Computed values

HSE06+D3 predicts that AlSCl in P3m1, no. 156 (under uniaxial strain of +1.5% in the [1-100] direction, other dimensions fixed) (remark: doubtful: the cell may not be fully relaxed) has a shortest Cl nearest-neighbour distance of 2.076 Å and a largest Cl–ligand distance in the first coordination shell of 2.076 Å. r²SCAN gives NaHClBr in Cm, no. 8 ((100) biaxial strain, ε = -0.75%) (remark: doubtful: two programs disagree under PBEsol) a shortest Cl nearest-neighbour distance of 1.429 Å and a largest Cl–ligand distance in the first coordination shell of 1.429 Å.